r2SCAN+rVV10 gives the reaction B-O + CH3OH → B-OCH3 + H-O of one molecule with one B-O bond in borophosphosilicate glass with a 3:2:14 molar ratio of boron to phosphorus to silicon (model composition Si28B6P4O75) (at one 1.36 Å bond picked as typical, with the attacked B bonded to 3 O, and the leaving O to 1 B and 1 Si at an angle of 139° to the bond, in the product) (remark: the glass is a bond-switching model) a distance between the attacked B and the leaving O of 3.53 Å, a distance of the molecule's oxygen atom from the attacked boron atom of 1.35 Å, an O(molecule)–H(transferred) distance of 4.62 Å and a distance of the transferred hydrogen atom from the leaving oxygen atom of 0.98 Å.